DFT results

Ni2Co3Te3O16 (Cm); r2SCAN+U; number of electrons in occupied 5p states per Te atom: 1.3; barycentre of the filled part of the Te 5p band referenced to the valence band edge Ev: -6.53 eV; number of electrons in occupied 2p states per O atom: 4.9; barycentre of the filled part of the O 2p band referenced to the valence band edge Ev: -3.65 eV
SnAu3Mg2 (#123); DFT (r2SCAN); imaginary part of the interband dielectric function at 3 eV: 7.1; imaginary part of the interband dielectric function at 5 eV: 3.7
SnLi2TeO6 (#34); DFT (r2SCAN); dE_g/dP: 57.3 meV/GPa; calculated dE_g/d ln V: -6.07 eV; calculated change in the smallest direct energy gap per unit volumetric strain: -6.07 eV; bulk modulus B: 106 GPa
CrMo4W4 (#69); DFT (r2SCAN); imaginary part of the interband dielectric function at 0.5 eV: 30; imaginary part of the interband dielectric function at 0.75 eV: 28; imaginary part of the interband dielectric function at 1 eV: 23; imaginary part of the interband dielectric function at 1.25 eV: 23; imaginary part of the interband dielectric function at 1.5 eV: 29; imaginary part of the interband dielectric function at 2 eV: 28